Computed values

Formula & Space group & Case & Functional & Remark & Result \\
\hline
triclinic WO3 & P-1 & S on O's site, site 2i at 0.22 0.03 1.01 & r²SCAN with HSE06 band edges & - & number of singly occupied orbitals in the +3 charge state 1; number of singly occupied orbitals in the +2 charge state 0.00; number of singly occupied orbitals in the 0 charge state 0.00 \\
rock-salt BaO & Fm-3m & Na on Ba's site, in the growth that favours it most & r²SCAN with HSE06 band edges & - & E_form (EF at midgap) -0.11 eV \\
2D heterostructure HfSe2/BiClTe & - & - & r²SCAN+rVV10 with HSE06 band edges & this method failed a lab check: barrier for holes & valence band lineup (bottom layer measured from the top layer) -0.027 eV \\
Ti2Tb2O5S2 & I4/mmm & F_S & r²SCAN with HSE06 band edges & further charges may be stable; 4f levels left out & (+/0) donor level above the valence band 1.89 eV \\
Sr2CaPN & P4/mmm & holes & HSE06 + SOC & - & maximum PF/τ at 300 K with a Seebeck coefficient of at least 100 μV/K in magnitude 5.2 ×10¹⁰ W/(m K² s) \\
Ni2Mn3Y & Amm2 & - & DFT-r2SCAN & - & number of 4d electrons per yttrium atom in filled states 2.3; Y 4d-band center vs. EF (occupied states) -2.26 eV; number of 3d electrons per manganese atom in filled states 5.6; Mn 3d-band center vs. EF (occupied states) -3.19 eV; number of 3d electrons per nickel atom in filled states 8.9; Ni 3d-band center vs. EF (occupied states) -2.03 eV \\
Cd4MgS5 & R3m & - & r²SCAN+rVV10 and r²SCAN & - & effective mass of the hole polaron 1.7 m0 \\
AuYBaSe3 & Cmcm & - & r²SCAN+rVV10 & - & zz component of the Au electric-field-gradient tensor in its principal axis system -8.34 ×10²¹ V/m²; EFG asymmetry parameter η at the Au site 0.92; magnitude of CQ(Au) 110 MHz; highest-frequency Au NQR line 62.5 MHz \\